formula; symmetry; case; theory; calculated bandgap [eV]
NaLiTiMoO6; R3; -; GW (G₀W₀@PBEsol); 3.8
gallium sulfide (GaS); -; two-dimensional crystal; GGA-PBEsol; 2.2